Calculated properties

Compound; System; Theory; Remark; Result
hydroxylated (001) surface of anatase TiO2 with 4.7 terminal OH groups per nm²; "F atom (in C2F3O2; bonded to C; one of 3 alike) of the adsorbed product of the step OH* + CF3COOH → O2CCF3* + H2O, surface coverage 0.78 nm⁻²"; PBEsol ΔSCF on r²SCAN+rVV10 geometries; "its lab check passed, but had no case like this; the real surface's full reconstruction is left out; the product may have lower forms"; F 1s XPS peak position on a binding-energy scale zeroed at the adsorbate-free surface's vacuum level and calibrated with one measured line 693.30 eV
amorphous indium gallium zinc oxide with an atomic ratio of In:Ga:Zn = 3:1:1; "O atom (bonded to 2 In and 1 Zn; 3.41 Å from the defect) at interstitial H (charge +1; as a hydroxyl; nearest metals Ga at 2.5 Å, Zn at 2.6 Å, In at 2.7 Å, In at 2.9 Å and In at 3.1 Å)"; DFT (r2SCAN); "such values missed their lab check; a learned potential made the glass"; "¹⁷O quadrupolar coupling constant C_Q 4.58 MHz; quadrupolar asymmetry parameter ηQ 0.71"